orthorhombic ordered W₀.₇₅Mo₀.₂₅Si₂ [Cmmm]
functional: DFT (PBE)
average volume per atom: 13.7 Å3/atom

In3Se2S, sheet, +0.5% biaxial strain in its plane
functional: rSCAN
remark: doubtful
electron affinity: 4.51 eV

tetragonal NbTa₂HfC₄ [I4/mmm], (110)-plane biaxial strain: +1.5%
functional: DFT (PBEsol)
density of states within about 0.2 eV of the Fermi energy: 0.296 states/eV per atom
strain energy: 10.20 meV/atom
mean in-plane stress (negative in compression): 9.668 GPa

rhombohedral GaInPSb [R3m], under 3 GPa
functional: HSE06@PBE
theoretical bandgap energy: 0.83 eV

orthorhombic ordered TaAs₀.₅P₀.₅ [Imm2], (001)-plane biaxial strain: -2.25%
functional: DFT (PBE)
density of states within about 0.2 eV of the Fermi energy: 0.138 states/eV per atom
strain energy: 19.42 meV/atom
mean in-plane stress (negative in compression): -8.278 GPa

Cs4SnS4 [P-43m]
functional: DFT (PBE)
G_Hill: 4.84 GPa
isotropic Young's modulus in the Voigt–Reuss–Hill (VRH) scheme: 12.67 GPa
elastic stiffness c11: 19.24 GPa
elastic stiffness c12: 6.90 GPa
elastic stiffness c44: 4.11 GPa

rhombohedral Cr₂S₃ [R3̄]
functional: DFT-LDA
net magnetization: 0.00 μ_B/atom

LiZn4PBi2 [P4/mmm], at 1.5 GPa
functional: DFT (PBE)
remark: doubtful
density of states within about 0.2 eV of the Fermi energy: 0.142 states/eV per atom